compound & symmetry & system & method & remark & result \\
\hline
TiAl & P4/mmm, no. 123 & L10 structure, in compression along [110], other stresses relaxed & r2SCAN & past the first instability in r2SCAN & minimum Christoffel stiffness over all directions and polarizations (14% strain in compression) -5.5 GPa; minimum Christoffel stiffness over all directions and polarizations (16% strain in compression) -16.3 GPa; minimum Christoffel stiffness over all directions and polarizations (18% strain in compression) -27.5 GPa; minimum Christoffel stiffness over all directions and polarizations (20% strain in compression) -42.9 GPa; minimum Christoffel stiffness over all directions and polarizations (30% strain in compression) -188.2 GPa \\
BaF2 & Fm-3m & fluorite-type structure, in tension along [100], other stresses relaxed & r2SCAN & past the first instability in r2SCAN & smallest Christoffel matrix eigenvalue ρv² over all directions at 17.5% tensile strain 10.0 GPa; smallest Christoffel matrix eigenvalue ρv² over all directions at 27.5% tensile strain -6.5 GPa; smallest Christoffel matrix eigenvalue ρv² over all directions at 42.5% tensile strain -28.3 GPa \\
NbAl$_3$ & I4/mmm, no. 139 & D022 structure, under a constant hydrostatic pressure of 8 GPa, in tension along [100], other stresses relaxed, stress and strain counted from the hydrostatic state & r2SCAN & past the first instability in r2SCAN & smallest Christoffel matrix eigenvalue ρv² over all directions at 15% tensile strain 13.4 GPa \\
MgF2 & P42/mnm & rutile-type structure, in shear on (110) along [001], other stresses relaxed & r2SCAN & - & minimum eigenvalue of the acoustic tensor at 24.5% shear strain 3.3 GPa \\
GaS & P6$_3$/mmc, no. 194 & β-GaS-type structure, in tension along [0001], other stresses relaxed & r²SCAN+rVV10 & the structure may change to another form before the highest stress & smallest Christoffel matrix eigenvalue ρv² over all directions at 6.2% tensile strain 0.7 GPa \\
CdTe & F$\bar{4}$3m, no. 216 & in compression along [110], other stresses relaxed & r2SCAN & past the first instability in r2SCAN & minimum Christoffel stiffness over all directions and polarizations (12% strain in compression) -0.6 GPa; minimum Christoffel stiffness over all directions and polarizations (14% strain in compression) -2.6 GPa; minimum Christoffel stiffness over all directions and polarizations (22% strain in compression) -11.0 GPa \\
RhAl & Pm$\bar{3}$m, no. 221 & in tension along [110], other stresses relaxed & r2SCAN & past the first instability in r2SCAN & smallest Christoffel matrix eigenvalue ρv² over all directions at 10% tensile strain -27.4 GPa; smallest Christoffel matrix eigenvalue ρv² over all directions at 12.5% tensile strain -46.0 GPa; smallest Christoffel matrix eigenvalue ρv² over all directions at 20% tensile strain -71.0 GPa \\
VAl$_3$ & I4/mmm, no. 139 & D022 structure, in shear on (010) along [100], other stresses relaxed & r2SCAN & - & minimum eigenvalue of the acoustic tensor at 21% shear strain 25.8 GPa \\
PdSi & Pnma & MnP-type structure, axes b < a < c, in tension along [100], other stresses relaxed & r2SCAN & - & smallest Christoffel matrix eigenvalue ρv² over all directions at 10% tensile strain 18.9 GPa; smallest Christoffel matrix eigenvalue ρv² over all directions at 12.5% tensile strain 18.7 GPa \\
Ni$_2$Al$_3$ & P$\bar{3}$m1, no. 164 & D513 structure, in shear on (0001) along [-12-10], other stresses relaxed & r2SCAN & the indices depend on the axes' setting, which may be turned 180° about c from the usual one & minimum eigenvalue of the acoustic tensor at 17.5% shear strain 34.2 GPa \\
RuO2 & P42/mnm & rutile-type structure, in shear on (110) along [001], other stresses relaxed & r2SCAN & run without spin, though a magnetic state lies lower at the highest stress; past the first instability in r2SCAN & minimum eigenvalue of the acoustic tensor at 28% shear strain 24.9 GPa \\
RhSi & P213 & B20 structure, in shear on (001) along [110], other stresses relaxed & r2SCAN & - & minimum eigenvalue of the acoustic tensor at 20.1% shear strain 16.8 GPa \\
TaN & P$\bar{6}$2m, no. 189 & ε-phase structure, in tension along [10-10], other stresses relaxed & r2SCAN & - & smallest Christoffel matrix eigenvalue ρv² over all directions at 17.5% tensile strain 39.9 GPa \\
Be & P6$_3$/mmc, no. 194 & in tension along [10-10], other stresses relaxed & r2SCAN & - & smallest Christoffel matrix eigenvalue ρv² over all directions at 17.5% tensile strain 11.1 GPa \\
RuSi & Pm$\bar{3}$m, no. 221 & in shear on (112) along [11-1], other stresses relaxed & r2SCAN & - & minimum eigenvalue of the acoustic tensor at 7% shear strain 75.1 GPa; minimum eigenvalue of the acoustic tensor at 10.5% shear strain 64.3 GPa \\
HfSi$_2$ & Cmcm, no. 63 & C49 structure, axes c < a < b, in tension along [100], other stresses relaxed & r2SCAN & - & smallest Christoffel matrix eigenvalue ρv² over all directions at 7.5% tensile strain 62.4 GPa; smallest Christoffel matrix eigenvalue ρv² over all directions at 10% tensile strain 27.3 GPa \\
Ni3Si & Pm-3m & L12 structure, in shear on (111) along [11-2], other stresses relaxed & r2SCAN & - & minimum eigenvalue of the acoustic tensor at 3.5% shear strain 79.8 GPa \\
InAs & F$\bar{4}$3m, no. 216 & in uniaxial strain normal to (111), lateral lattice held & r2SCAN & - & smallest Christoffel matrix eigenvalue ρv² over all directions at 15% tensile strain 7.4 GPa \\
ZnO & P6$_3$mc, no. 186 & wurtzite structure, under a constant hydrostatic tension of 2 GPa, in shear on (0001) along [1-100], other stresses relaxed, stress and strain counted from the hydrostatic state & r2SCAN & - & minimum eigenvalue of the acoustic tensor at 31.5% shear strain 5.8 GPa \\
V$_2$AlC & P6$_3$/mmc, no. 194 & MAX-phase structure, in tension along [0001], other stresses relaxed & r2SCAN & - & smallest Christoffel matrix eigenvalue ρv² over all directions at 17.5% tensile strain 43.7 GPa \\
TiSi2 & Cmcm & C49 structure, axes a < c < b, in tension along [100], other stresses relaxed & r2SCAN & past the first instability in r2SCAN & smallest Christoffel matrix eigenvalue ρv² over all directions at 15% tensile strain -14.5 GPa \\
BN & P6$_3$/mmc, no. 194 & layered hexagonal structure, in tension along [2-1-10], other stresses relaxed & r²SCAN+rVV10 & past the first instability in r2SCAN+rVV10 & smallest Christoffel matrix eigenvalue ρv² over all directions at 25% tensile strain -80.6 GPa; smallest Christoffel matrix eigenvalue ρv² over all directions at 27.5% tensile strain -635.2 GPa \\